Computed values

Crystal & Symmetry & System & Method & Remark & Result \\
\hline
Hf2SnS6 & P-3m1 & neutral Sn-on-S antisite (site 3 of 3), 36-atom cell & PBE+D3(BJ) & doubtful: the moment doesn't fit the electron count, so bands are partly filled on this k-mesh & total spin moment m$_s$ of the cell 0.998 Bohr magnetons; largest on-site spin moment 0.116 Bohr magnetons \\
Sn$_2$Zn$_2$Sb$_3$P & P1, No. 1 & - & PBE0 & - & calculated band gap 1.28 eV \\
Ni$_6$PtMn & P4/mmm, No. 123 & - & r²SCAN & - & average volume per atom 11.6 A^3/atom \\
Ca$_2$Rb$_2$AsSb & P4mm, No. 99 & Sr-on-Rb substitution (next to 4 As, 4 Ca, 4 Rb and 2 Sb), under +1.5% of biaxial strain in the (001) plane, 1 in 8 & PBEsol & - & lattice parameter a 5.292 Å; cell parameter along the c axis 7.997 Å; average bond length at the dopant site (14 nearest neighbors) 4.025 Å; ΔV$_{atom}$/V$_{atom}$ -0.649 % \\
TaNbCN & P3m1 & (11-20) surface, 9.0 Å film & PBE & - & E$_{surf}$ 2.68 J m-2 \\
TaMo2ReS8 & Pmm2 & Br substituting for S (next to 1 Mo and 2 Ta), 1 in 16 & LDA & doubtful: it includes the strain energy of another functional's geometry & ΔE$_{sub}$ 0.04 eV \\
rutile vanadium(IV) oxide & - & (100) slab, 6.8 Å film & LDA & - & E$_{surf}$ 1.09 J m-2 \\
indium(II) sulfide (InS) & - & free-standing 2D crystal & PBEsol & - & IP 6.36 eV \\